DFT results

Ti3SbN [Cmcm] by DFT (r2SCAN) => resistivity times mean free path along worst axis 35.6 ×10⁻¹⁶ Ω m²
Ti9Zn2Al [P4/mmm] by DFT (r2SCAN) => mean Bader basin volume (Ti) 14.4 Å³, mean Bader basin volume (Zn) 21.6 Å³, mean Bader basin volume (Al) 22.2 Å³